Task: estimate the GGA-PBEsol result for monoclinic Fe$_2$MnSiGe in P2/m.
Answer: formation enthalpy -0.25 eV/atom

Task: estimate the MACE-MPA-0 (machine-learned potential) result for MoWAl6 in C2/m (remark: doubtful: it relaxed to a cell whose proportions differ from the given one's by over 8%).
Answer: formation enthalpy -0.25 eV/atom

Q: What does SG4 give for orthorhombic PtNb$_2$Ta$_3$ in Cmmm (remark: doubtful: it includes the strain energy of another functional's geometry)?
A: The formation enthalpy is -0.26 eV/atom.

Q: What does WC give for cubic ZnCo$_2$Fe in Fm-3m (remark: doubtful: it includes the strain energy of another functional's geometry)?
A: The formation enthalpy is -0.04 eV/atom.

Q: What does HSE give for orthorhombic VWNb$_2$O$_8$ in Cmmm (remark: not the ground state; doubtful: it includes the strain energy of another functional's geometry)?
A: The formation enthalpy is -2.46 eV/atom.

Q: What does MACE-MPA-0 (machine-learned potential) give for TlCu3Se2 in C2/m?
A: The formation enthalpy is -0.20 eV/atom.

Task: estimate the PET-OMAD-S (machine-learned potential) result for orthorhombic Zn$_3$Ti$_5$ in Cmmm.
Answer: formation enthalpy -0.14 eV/atom

Task: estimate the SCAN+rVV10 result for tetragonal Co$_3$TaSi$_5$ in I-4m2.
Answer: formation enthalpy -0.43 eV/atom